Calculated properties

Ba$_{3}$NiTa$_{2}$O$_{9}$ [P$\bar{3}$m1, no. 164] by PBEsol (remark: doubtful) => orientationally averaged effective hole mass (harmonic average) 3.939 m₀
Zn$_{2}$As$_{2}$O$_{7}$ [C2/m, no. 12], biaxial ε$_{∥}$ = +2.4%, (010) plane by PBE => orientationally averaged effective hole mass (harmonic average) 1.587 m₀, total energy per atom referenced to zero strain 5.868 meV/atom, average in-plane stress (tensile positive) 3.398 GPa
GeSc$_{4}$Te$_{7}$ [P$\bar{3}$m1, no. 164] by LDA => orientationally averaged effective hole mass (harmonic average) 0.388 m₀
NaH$_{2}$N [I$\bar{4}$, no. 82], 2 GPa by PBEsol (remark: doubtful) => orientationally averaged effective hole mass (harmonic average) 4.399 m₀
CaMgSi$_{2}$O$_{6}$ diopside, biaxial ε$_{∥}$ = +1%, (001) plane by LDA (remark: doubtful) => orientationally averaged effective hole mass (harmonic average) 1.917 m₀
Cd4PTe2Br [Pmm2], +0.8% uniaxial strain along [100] by PW91 => orientationally averaged effective hole mass (harmonic average) 0.348 m₀, total energy per atom referenced to zero strain 0.255 meV/atom, uniaxial stress (+ tensile, − compressive) 0.306 GPa
BeZnS$_{2}$ [R3m, no. 160], biaxially strained by +3% in the (0001) plane, cell otherwise fixed by AM05 => orientationally averaged effective hole mass (harmonic average) 0.483 m₀, total energy per atom referenced to zero strain 17.66 meV/atom, average in-plane stress (tensile positive) 5.286 GPa
ZnTa2O6 [P42/mnm] by PBEsol => orientationally averaged effective hole mass (harmonic average) 1.878 m₀
Ca$_{2}$Mg$_{2}$OF$_{6}$ [Pmmn, no. 59], biaxial ε$_{∥}$ = +2%, (001) plane by PW91 (remark: doubtful) => orientationally averaged effective hole mass (harmonic average) 8.878 m₀
CaSnZr$_{2}$O$_{6}$ [P4/mmm, no. 123] by PBEsol (remark: doubtful) => orientationally averaged effective hole mass (harmonic average) 1.536 m₀
CdSn3O4 [P4mm] by PBE+D3(BJ) (remark: doubtful) => orientationally averaged effective hole mass (harmonic average) 0.929 m₀
Ge$_{3}$Si$_{3}$N$_{8}$ [R3, no. 146] by PBEsol (remark: doubtful) => orientationally averaged effective hole mass (harmonic average) 1.468 m₀
Mg$_{2}$ZrTiO$_{6}$ [P4/mmm, no. 123] by PBE (remark: doubtful) => orientationally averaged effective hole mass (harmonic average) 1.955 m₀
Ge$_{3}$In$_{2}$O$_{6}$ [I4/mmm, no. 139] by r2SCAN (remark: doubtful) => orientationally averaged effective hole mass (harmonic average) 1.095 m₀
AlGaO$_{3}$ [R3c, no. 161], biaxially strained by +3.6% in the (0001) plane, cell otherwise fixed by r2SCAN => orientationally averaged effective hole mass (harmonic average) 1.968 m₀, total energy per atom referenced to zero strain 42.69 meV/atom, average in-plane stress (tensile positive) 19.46 GPa
Ga4SeS3 [P3m1], +1.5% biaxial strain in the (0001) plane by r²SCAN+D3(BJ) => orientationally averaged effective hole mass (harmonic average) 0.412 m₀, total energy per atom referenced to zero strain 3.994 meV/atom, average in-plane stress (tensile positive) 2.030 GPa
GaN [P6$_{3}$/mmc, no. 194], 1.5 GPa by rev-vdW-DF2 => orientationally averaged effective hole mass (harmonic average) 1.587 m₀ [measured: GaN (P63mc) at ambient pressure: hole mass 0.6 m_e (300 K)]
CsKSnCl$_{6}$ [F$\bar{4}$3m, no. 216], uniaxial ε_[001] = -2.4%, ε$_{⊥}$ = 0 by WC (remark: doubtful) => orientationally averaged effective hole mass (harmonic average) 1.755 m₀
Mg$_{3}$Zn$_{5}$O$_{8}$ [P3m1, no. 156] by PBEsol => orientationally averaged effective hole mass (harmonic average) 0.770 m₀
Sn3Ge3N8 [Pm], -3% biaxial strain in the (001) plane by LDA (remark: doubtful) => orientationally averaged effective hole mass (harmonic average) 1.948 m₀
Pb$_{2}$ZnS$_{2}$Se [Cm, no. 8] by LDA => orientationally averaged effective hole mass (harmonic average) 0.413 m₀
In$_{2}$GaAlO$_{6}$ [P$\bar{6}$m2, no. 187] by PW91 => orientationally averaged effective hole mass (harmonic average) 1.818 m₀
Pb$_{2}$HfZrO$_{6}$ [P4/mmm, no. 123] by LAK (remark: doubtful) => orientationally averaged effective hole mass (harmonic average) 0.790 m₀
SnSi$_{2}$O$_{6}$ [C222, no. 21], biaxial ε$_{∥}$ = -1.5%, (100) plane by r2SCAN (remark: doubtful) => orientationally averaged effective hole mass (harmonic average) 2.776 m₀